| formula | space group | method | result |
|---|---|---|---|
| ZnSc₆S₄ | Cmcm | r2SCAN | density ρ 3.71 g cm⁻³; ΔE vs. competing phases -9 meV/atom; cohesive energy 5.04 eV/atom; density of states at the Fermi level 0.59 per eV per atom |
| Zr₅Al₂SiN | Cc | r2SCAN | total magnetic moment per atom 0.00 μ_B/atom |